Compound & Space group & Case & Method & Result \\
\hline
CoTe3 & P21/c & - & r2SCAN+rVV10 & E$_{form}$ -0.09 eV atom⁻¹ \\
indium(III) nitride & R3m, No. 160 & - & r2SCAN+rVV10 & net spin moment 0.00 μB per atom \\
In$_{2}$CdSiN$_{4}$ & Pmn2$_{1}$, No. 31 & - & DFT-r2SCAN & r2SCAN electronic dielectric constant 6.13 \\
BiNaSe$_{2}$ & R-3m, No. 166 & - & DFT-HSE06 & theoretical direct gap E$_{g}$^dir 1.83 eV \\
WTi$_{2}$Si$_{6}$ & P6$_{2}$22, No. 180 & - & DFT-r2SCAN & bulk modulus B 179 GPa \\
BiIn2O3F3 & Pbcm & - & r2SCAN+rVV10 & density ρ 7.62 g/cm³; energy relative to competing phases 30 meV per atom; energy of cohesion 4.34 eV atom⁻¹ \\
HgAu & Pm-3m, No. 221 & - & DFT-r2SCAN & density ρ 16.81 g/cm³; energy of cohesion 1.83 eV atom⁻¹; DOS(E$_{F}$) 0.346 per eV per atom \\
Sc$_{3}$LuO$_{6}$ & R3, No. 146 & - & DFT-r2SCAN & E$_{form}$ -3.81 eV atom⁻¹ \\
V$_{2}$PtZnO$_{8}$ & C2/m, No. 12 & - & r2SCAN+U & average volume per atom 12.2 Å³ per atom \\
SrLaCdNbO6 & P21 & (100) surface & DFT-r2SCAN & surface energy per unit area 1.09 J/m^2 \\
AlZnBa$_{2}$F$_{9}$ & Pnma, No. 62 & - & DFT-HSE06 & theoretical direct gap E$_{g}$^dir 8.36 eV \\
SrMgSi2S6 & I4/mcm & - & r2SCAN+rVV10 & mean surface energy of the equilibrium morphology 0.35 J/m^2; percentage area of the main crystallographic form in the equilibrium habit 76 %; flatness of the Wulff construction 1; elongation of the Wulff shape 2.76; degree of sphericity of the equilibrium crystal habit 0.78; E$_{f}$ of a 5 nm nanoparticle -1.174 eV atom⁻¹ \\